Calculated properties

Mo(N(CH3)2)4 adsorbate on the Si-terminated Mo5Si3(110) slab by rev-vdW-DF2 (remark: some starts fell apart, so it may be short-lived) → ZPE change on adsorption 0.14 eV, net QTAIM charge on the adsorbate -0.84 e, ΔΦ upon adsorption (1 adsorbate per 1.68 nm²) -1.55 eV, maximum harmonic vibrational wavenumber of the adsorbate 3038 cm⁻¹
Al(N(CH3)2)2Cp/NiAl(100) (Al-terminated) by rev-vdW-DF2 (remark: an adsorbate's ring lies on the surface, and has nearly left its metal) → ZPE change on adsorption 0.02 eV, net QTAIM charge on the adsorbate -2.97 e, ΔΦ upon adsorption (1 adsorbate per 1.49 nm²) -0.65 eV, maximum harmonic vibrational wavenumber of the adsorbate 3043 cm⁻¹
AlHF2 adsorbed on Pt(111) by rev-vdW-DF2 → ZPE change on adsorption 0 eV, net QTAIM charge on the adsorbate 0.06 e, ΔΦ upon adsorption (1 adsorbate per 1.29 nm²) 0.31 eV, maximum harmonic vibrational wavenumber of the adsorbate 1848 cm⁻¹